orthorhombic W₂C(010) on top of cubic GaN(110) / r²SCAN+rVV10 with HSE06 band edges (remark: this method failed a lab check: a barrier's change between two metals on one substrate) / electron barrier 0.66 eV / hole barrier 2.35 eV